Computed values

With r²SCAN, we obtain for SrCuGaGe<sub>2</sub> [I-4m2] a 400–700 nm absorption cross section per volume of a sphere in water in the small-particle limit of 12 μm²/μm³ and a 700–1350 nm absorption cross section per volume of a sphere in water in the small-particle limit of 6.2 μm²/μm³.
Calculations on Mg<sub>3</sub>Ga<sub>8</sub>Al<sub>3</sub> [Immm] with r²SCAN yield a 400–700 nm absorption cross section per volume of a sphere in water in the small-particle limit of 6.1 μm²/μm³ and a 700–1350 nm absorption cross section per volume of a sphere in water in the small-particle limit of 2.2 μm²/μm³.
Calculations on MgHfRhZn [F-43m] with r²SCAN yield a 400–700 nm absorption cross section per volume of a sphere in water in the small-particle limit of 16 μm²/μm³ and a 700–1350 nm absorption cross section per volume of a sphere in water in the small-particle limit of 7.3 μm²/μm³.
With r²SCAN, we obtain for SnBiP<sub>2</sub> [R-3m] a 400–700 nm absorption cross section per volume of a sphere in water in the small-particle limit of 5.3 μm²/μm³ and a 700–1350 nm absorption cross section per volume of a sphere in water in the small-particle limit of 2.2 μm²/μm³.
With r2SCAN+rVV10, we obtain for Ba<sub>3</sub>Zn<sub>2</sub>Bi<sub>4</sub> [C2/m] a 400–700 nm absorption cross section per volume of a sphere in water in the small-particle limit of 12 μm²/μm³ and a 700–1350 nm absorption cross section per volume of a sphere in water in the small-particle limit of 5.6 μm²/μm³.
Calculations on Y<sub>3</sub>Mg<sub>3</sub>CuAg<sub>2</sub> [P-62m] with r²SCAN yield a 400–700 nm absorption cross section per volume of a sphere in water in the small-particle limit of 26 μm²/μm³ and a 700–1350 nm absorption cross section per volume of a sphere in water in the small-particle limit of 5.3 μm²/μm³.
With r2SCAN+rVV10, we obtain for Y<sub>6</sub>ZnTe<sub>3</sub>S<sub>2</sub> [C2/m] a 400–700 nm absorption cross section per volume of a sphere in water in the small-particle limit of 21 μm²/μm³ and a 700–1350 nm absorption cross section per volume of a sphere in water in the small-particle limit of 11 μm²/μm³.
With r²SCAN, we obtain for NiB [P2<sub>1</sub>2<sub>1</sub>2<sub>1</sub>] a 400–700 nm absorption cross section per volume of a sphere in water in the small-particle limit of 18 μm²/μm³ and a 700–1350 nm absorption cross section per volume of a sphere in water in the small-particle limit of 5.6 μm²/μm³.
Calculations on Ca3Zn3Ga [C2/m] with r²SCAN yield a 400–700 nm absorption cross section per volume of a sphere in water in the small-particle limit of 29 μm²/μm³ and a 700–1350 nm absorption cross section per volume of a sphere in water in the small-particle limit of 5.3 μm²/μm³.
Calculations on YCoRhSi<sub>2</sub> [I-4m2] with r²SCAN yield a 400–700 nm absorption cross section per volume of a sphere in water in the small-particle limit of 19 μm²/μm³ and a 700–1350 nm absorption cross section per volume of a sphere in water in the small-particle limit of 5.6 μm²/μm³.
With r²SCAN, we obtain for Ag2HgGeO4 [Fmm2] a 400–700 nm absorption cross section per volume of a sphere in water in the small-particle limit of 6.5 μm²/μm³ and a 700–1350 nm absorption cross section per volume of a sphere in water in the small-particle limit of 3.7 μm²/μm³.
With r²SCAN, we obtain for BaNi2Sn [R-3m] a 400–700 nm absorption cross section per volume of a sphere in water in the small-particle limit of 28 μm²/μm³ and a 700–1350 nm absorption cross section per volume of a sphere in water in the small-particle limit of 8.4 μm²/μm³.
With r²SCAN, we obtain for BaAg<sub>8</sub>Zn<sub>4</sub> [I4/mmm] a 400–700 nm absorption cross section per volume of a sphere in water in the small-particle limit of 23 μm²/μm³ and a 700–1350 nm absorption cross section per volume of a sphere in water in the small-particle limit of 2.7 μm²/μm³.
Calculations on Pr<sub>6</sub>Pd<sub>13</sub>Cd<sub>4</sub> [Im-3m] with r²SCAN yield a 400–700 nm absorption cross section per volume of a sphere in water in the small-particle limit of 16 μm²/μm³ and a 700–1350 nm absorption cross section per volume of a sphere in water in the small-particle limit of 5.0 μm²/μm³.
Calculations on Ta<sub>3</sub>W<sub>4</sub>Mo<sub>2</sub> [P-3m1] with r²SCAN yield a 400–700 nm absorption cross section per volume of a sphere in water in the small-particle limit of 11 μm²/μm³ and a 700–1350 nm absorption cross section per volume of a sphere in water in the small-particle limit of 4.1 μm²/μm³.
With r²SCAN, we obtain for Mg<sub>2</sub>Pt<sub>5</sub>Sn [Pbam] a 400–700 nm absorption cross section per volume of a sphere in water in the small-particle limit of 14 μm²/μm³ and a 700–1350 nm absorption cross section per volume of a sphere in water in the small-particle limit of 2.3 μm²/μm³.
Calculations on Pt<sub>3</sub>Al [I4/mcm] with r²SCAN yield a 400–700 nm absorption cross section per volume of a sphere in water in the small-particle limit of 10 μm²/μm³ and a 700–1350 nm absorption cross section per volume of a sphere in water in the small-particle limit of 5.1 μm²/μm³.
Calculations on Ni<sub>4</sub>Pt<sub>5</sub> [I4/mmm] with r²SCAN yield a 400–700 nm absorption cross section per volume of a sphere in water in the small-particle limit of 14 μm²/μm³ and a 700–1350 nm absorption cross section per volume of a sphere in water in the small-particle limit of 2.7 μm²/μm³.
With r²SCAN, we obtain for BaAg<sub>2</sub>InSn [Imm2] a 400–700 nm absorption cross section per volume of a sphere in water in the small-particle limit of 17 μm²/μm³ and a 700–1350 nm absorption cross section per volume of a sphere in water in the small-particle limit of 6.3 μm²/μm³.
With r²SCAN, we obtain for TaPd3Au [C2/m] a 400–700 nm absorption cross section per volume of a sphere in water in the small-particle limit of 10 μm²/μm³ and a 700–1350 nm absorption cross section per volume of a sphere in water in the small-particle limit of 4.1 μm²/μm³.
Calculations on Mg<sub>4</sub>Zn<sub>3</sub>In [P4/mmm] with r²SCAN yield a 400–700 nm absorption cross section per volume of a sphere in water in the small-particle limit of 8.3 μm²/μm³ and a 700–1350 nm absorption cross section per volume of a sphere in water in the small-particle limit of 0.90 μm²/μm³.
With r²SCAN, we obtain for HfRhPdZn [I-4m2] a 400–700 nm absorption cross section per volume of a sphere in water in the small-particle limit of 15 μm²/μm³ and a 700–1350 nm absorption cross section per volume of a sphere in water in the small-particle limit of 4.3 μm²/μm³.
With r²SCAN, we obtain for TaRuRhGe [I-4m2] a 400–700 nm absorption cross section per volume of a sphere in water in the small-particle limit of 7.3 μm²/μm³ and a 700–1350 nm absorption cross section per volume of a sphere in water in the small-particle limit of 2.8 μm²/μm³.
Calculations on IrGe [Pnma] with r²SCAN yield a 400–700 nm absorption cross section per volume of a sphere in water in the small-particle limit of 12 μm²/μm³ and a 700–1350 nm absorption cross section per volume of a sphere in water in the small-particle limit of 7.4 μm²/μm³.